With r2SCAN meta-GGA, we obtain for CoNiCu2 (R3m) a Drude plasma energy ħΩ_p of 6.85 eV, a root-mean-square Fermi velocity of 5.93 ×10⁵ m/s, a resistivity–mean free path product (ρλ) of 7.49 ×10⁻¹⁶ Ω m², a minimum unscreened plasma frequency of 6.00 eV, a largest principal value of ω$_p$ of 7.23 eV and a ρλ along the most favorable axis of 6.27 ×10⁻¹⁶ Ω m².